Computed values

Within Stillinger-Weber (force field), CdHg2Zn2Te5 (space group Imm2, orthorhombic) (uniaxial strain ε = +0.75% along [100]) (remark: without LO-TO splitting) is found to have a highest zone-center phonon frequency of 267 cm-1.